Computed values

Calculations on PbMnTi (P63/mmc) with r²SCAN+rVV10 (remark: doubtful) yield a magnetization M of 0.68 μB/atom.
Calculations on Fe2Pt2Ga (C2/m) with PBEsol+SOC yield a magnetization M of 1.11 μB/atom.